gallium zinc oxide (amorphous, 1 Ga per 1 Zn), O atom (bonded to 2 Ga and 2 Zn; to 2 Ga and 1 Zn without the defect; 2.99 Å from the defect) at an O vacancy holding one H (charge +1; as H on metal; the missing O was bonded to 2 Ga and 1 Zn; nearest metals Ga at 1.8 Å, Ga at 2.7 Å, Zn at 3.0 Å, Zn at 3.5 Å and Ga at 3.6 Å) by HSE06 on r2SCAN geometries (remark: such values missed their lab check; a learned potential made the glass) => ¹⁷O quadrupolar coupling constant C_Q 2.63 MHz
hydroxylated α-Al2O3(0001), with 15.3 bridging OH per nm², surface O atom (bonded to 2 Al, and to Al of the adsorbate; accepting an H bond from O; 0.1 Å above the adsorbate-free surface's top heavy atom) beside the adsorbed product of the step O-H* + AlH3(NEtMe2) → O-AlH2(NEtMe2)* + H2, coverage 0.73 per nm² by HSE06 ΔSCF on r2SCAN+rVV10 geometries (remark: its lab check passed, but had no case like this; the product may have lower forms) => O 1s BE (vs. E_vac of the adsorbate-free surface, one-point calibration to experiment) 533.92 eV, O 1s binding energy shift relative to the substrate peak -0.23 eV